DFT results

- gaseous RhClF5: PBE0-D3(BJ)//ωB97X-D3(BJ) (remark: the doublet is spin-contaminated, so the true gap may be twice this) energy of the doublet relative to the quartet 20.1 kJ/mol
- interstitial F at the coincidence interface of Si-terminated CoSi2(111) with β-Si3N4(0001), one solute atom per 0.49 nm², matched at 4:1 surface cells, rotated by 0°, Si3N4 strained by -1.2% and -1.2%: DFT-r2SCAN (remark: not checked against measurements; an idealized interface, with no sites tried inside the Si3N4; may not be fully relaxed; the fracture surfaces are metastable) free-surface segregation energy from an interstitial site in bulk CoSi2 (negative if bound) (solute on the CoSi2 fracture surface) -4.42 eV
- vacant O site with NH introduced, near the interface of amorphous HfO₂ on amorphous In₂O₃, 0.6 Å into the a-In₂O₃ from interface 1: TASK (remark: one site in one model; a metastable level in HSE06; the glass itself may hold the carrier; the passivant doesn't stay bonded at the defect; includes a wider rearrangement of the stack; the same calculation in HSE06 missed its lab check) transition level above valence band of amorphous In2O3 (+4/+3) 0.47 eV, transition level above valence band of amorphous In2O3 (+3/+2) 0.30 eV
- gas-phase reaction AlH2(EtCp) → AlH2(CH3) + cyclo[C(CH2)CHCHCHCH]: transition-state theory on PBE0-D3(BJ) with Lindemann falloff (remark: the same calculation in ωB97M-V missed its lab check on main-group rates; a bond opens before this saddle, over an unknown barrier) log10 of an upper bound on the rate constant in s⁻¹ (300 °C, in 100 Pa of N2) -5.5
- gas-phase ion-pair formation e⁻ + Cu(dmap)2 → Cu(dmap)⁻ + dmap⁺ (rearranged) + e⁻, dmap: 1-dimethylamino-2-propoxo: B2GP-PLYP-D3(BJ)//ωB97X-D3(BJ) (remark: not checked against measurements) thermochemical threshold energy at 0 K 7.62 eV
- H-terminated Si(100)-(2×1), one H per surface dimer atom, reaction Si-H* + Mo(NMe2)4 → Si-Mo(NMe2)3* + HNMe2 (Mo(NMe2)4 = tetrakis(dimethylamido)molybdenum), 1.18 nm² supercell: r2SCAN+rVV10 (remark: this method missed its lab check on barriers; a higher saddle may lie on the way) transition-state energy (relative to the separated reactants) -0.01 eV
- O vacancy close to the interface between SiO₂ and the underlying Si₃N₄, at a depth of 0.4 Å in amorphous Si₃N₄ from interface 2, 2-fold coordinated by Si: DFT-HSE06 (remark: one site in one model; the glass itself may hold the carrier; this method missed its lab check; includes rebonding) mass-weighted displacement ΔQ between the charge states (+2/0) 10.8 amu^½ Å
- reaction cyclo[CH(SiH2)CHCHCHCH]* → (Cp)* + SiH2* on CoSi(100): non-spin-polarized r2SCAN+rVV10//rev-vdW-DF2 in VASP (remark: the same calculation in rev-vdW-DF2 missed its lab check; these minima needn't be the lowest) forward barrier from the local minimum just before the transition state 0.567 eV, reverse barrier from the local minimum just after the transition state 0.239 eV
- rutile GeO₂ (#136), P dopant on an O site: DFT-HSE06 (remark: the host's gap may be too narrow; not checked against measurements) transition level above valence band (+3/+1) 2.63 eV, transition level below conduction band (+3/+1) 1.17 eV, transition level above valence band (+1/0) 2.64 eV, transition level below conduction band (+1/0) 1.16 eV, transition level above valence band (0/-1) 3.43 eV, transition level below conduction band (0/-1) 0.37 eV
- La-doped wurtzite Al₀.₆₇Sc₀.₃₃N with La on 8.33% of cation sites, (0001)-oriented film at -2% biaxial strain, single Al₂₈Sc₁₆La₄N₄₈ special quasirandom structure, lowest unconstrained polarization-switching path found for 48 formula units: r2SCAN+rVV10 volume per cation site (at the transition state) 24.44 Å³, c/a ratio (at the transition state) 1.625, calculated band gap (at the transition state) 2.80 eV
- gaseous ZrEt, name: ethylzirconium: B2GP-PLYP-D3(BJ)//ωB97X-D3(BJ) (remark: a ground state's spin is unsure) electronic energy of the quartet relative to the doublet 0.12 eV
- orthorhombic antipolar ZrO₂ (space group No. 61, Pbca) containing lead on 9.38% of its cation sites and charge-balancing oxygen vacancies on 4.69% of its O sites, cell and ions relaxed to zero stress, single Zr₂₉Pb₃O₆₁ SQS cell: DFT (LDA) (remark: not checked against measurements) energy relative to the polar Pca21 phase -9.6 meV per formula unit
- loss of one Br atom from adsorbed CH₃Br to the surface, forming CH₃* and Br*, on Si-terminated MoSi₂(112) in the tetragonal phase: rev-vdW-DF2 (remark: this method missed its lab check) activation barrier from the adsorbed reactant 0.52 eV, energy of the transition state relative to the gas-phase reactant 0.09 eV
- monoclinic HfO2 (P21/c), Ba on Hf's site, net spin 0 μB at charge 0 and 1 μB at charge -1: HISS + one-dimensional multiphonon theory with HSE06 coupling (remark: a lower electronic state was found; one charge is never the lowest (negative U); the carrier changes its orbital on the way; the host also self-traps holes; other routes probably dominate; such values missed their lab check badly, and real capture can be far faster) direct multiphonon capture cross-section at 300 K (hole capture at charge -1) 3.2e-15 cm²
- reaction Ru(CH3)Cp(CO)2(g) → Ru(s) + 5 C(s) + CO2(g) + 2 CH4(g): RPBE//rev-vdW-DF2 (remark: this method missed its lab check, putting depositions too far uphill) electronic reaction energy -2.81 eV, reaction free energy with each gas at 1 bar (200 °C) -3.78 eV, reaction free energy with each gas at 1 bar (300 °C) -3.96 eV, reaction free energy with each gas at 1 bar (400 °C) -4.14 eV
- amorphous SiO2 with 4.1 OH per nm², C atom (in C12H14Hf; bonded to 3 H and C; one of 2 alike) of the adsorbed product of the step O-H* + O-Hf(MeCp)2(OMe)* → (O)2Hf(MeCp)2* + MeOH (earlier: Hf(MeCp)2Me(OMe) binds at O-H and loses Me as CH4), coverage 0.69 per nm²: r2SCAN ΔSCF on r2SCAN+rVV10 geometries (remark: its lab check passed, but had no case like this; one small patch, and a learned potential made the glass; the surface is metastable, as it has a lower form; the product may have lower forms) core-level C 1s binding energy (from the vacuum level of the adsorbate-free surface, calibrated to one measured line) 290.67 eV